GeSe (P63mc); LDA (remark: doubtful: it includes the strain energy of another functional's geometry); energy relative to the R3m phase: 183.7 meV atom⁻¹
Mg5Ag (R32); PET-OMAD-S (machine-learned potential); V/N: 20.4 Å3/atom